DFT results

| formula | symmetry | method | magnetization M [Bohr magnetons per atom] |
|---|---|---|---|
| TiCo2Ni | P4/mmm | r²SCAN | 0.5 |
| Y3Cu4Ge4 | Immm | GGA-PBEsol | 0.0 |
| RhAu3Cd4 | P4/mmm | LDA | 0.0 |
| HfIrGe | P-62m | r²SCAN | 0.0 |
| LuScW2N6 | Pc | r²SCAN | 0.0 |
| KIn2Sn2 | I4/mmm | r²SCAN | 0.0 |
| NaCa3Be2Si2S2 | R-3m | r²SCAN | 0.0 |
| SrZnSiSe4 | Ama2 | r²SCAN | 0.0 |